Computed values

## low-density amorphous InGaZnO4 (5.24 g/cm³), O atom (neighbours Zn at 1.90 Å (which has 3 O), Zn at 1.90 Å (3 O), Zn at 1.95 Å (4 O); 2.81 Å from the defect) at an O vacancy holding one H (charge +1; as H on metal; the missing O was bonded to 1 In and 2 Zn; nearest metals In at 1.9 Å, Zn at 2.2 Å, Zn at 2.3 Å, Zn at 3.3 Å and In at 4.1 Å)
LAK on r2SCAN geometries results
remark: such values missed their lab check; a learned potential made the glass; includes a lasting rearrangement of the glass
C_Q (e²qQ/h) of ¹⁷O: 5.00 MHz
asymmetry parameter of the nuclear quadrupole interaction: 0.52